Calculated properties

Calculations on the (100) surface plane of tetragonal P₂Ru₂Sc (space group I4/mmm) (6.0 Å film) with DFT (LDA) yield an E_vac − EF of 4.78 eV. With DFT-r2SCAN, we obtain for monoclinic I₄In₂Sr (space group C2/m) a V/N of 44.4 A^3/atom. With DFT-HSE06, we obtain for orthorhombic GePd₂Pt₂Si (space group Imma) a N(E) within ~0.4 eV of EF of 0.161 states/eV per atom and a mixing energy relative to PdPtGe and PdPtSi in the P4/nmm structure of 4.864 meV/atom. With HSE06+D3, we obtain for a two-dimensional (2D) nanosheet of orthorhombic O₃Sn₂Zn (space group Pmmn) (1 layer) a calculated bandgap energy of 3.58 eV. Calculations on monoclinic AlAs₄In₅Sb₂ (space group Pm) with DFT-r2SCAN yield a V/N of 29.7 A^3/atom. With DFT-PBEsol, we obtain for the Cd_Al defect in tetragonal AlAuCu₂S₄ (space group I4̄2m) (1 in 4) a N(E) within ~0.4 eV of EF of 0.598 states/eV per atom. Calculations on the Mg_Na defect in tetragonal Ba₂H₆LiNa (space group P4/mmm) (1 in 4) with SevenNet-0 (machine-learned potential) yield a ΔE_sub of -1.04 eV. Calculations on the In_Ge defect in monoclinic strontium orthogermanate (space group P2₁/c) (1 in 4) with DFT (LDA) yield a total spin moment per cell of 1 μ_B and a maximum spin magnetic moment on a single atom of 0.529 μ_B. Calculations on the (112̄0) surface plane of rhombohedral lithium azide (space group R3̄m) (9.7 Å film) with DFT-r2SCAN yield an EA of 2.20 eV. With SOGGA, we obtain for VFePt2 (space group P4/mmm) (remark: doubtful) a N(E) within ~0.4 eV of EF of 0.853 states/eV per atom, a DOS spin polarization near EF of -76.12 % and a maximum spin magnetic moment on a single atom of 2.540 μ_B. With GAM, we obtain for P substituting for Ge in La6SiGe2Se3 (space group P-1) (1 in 6) (remark: doubtful: it includes the strain energy of another functional's geometry) a ΔE_sub of -1.83 eV. Calculations on the (101̄1) surface plane of trigonal As₂Na₂Th (space group P3̄m1) (13.7 Å film) with HISS yield a calculated bandgap energy of 0.66 eV.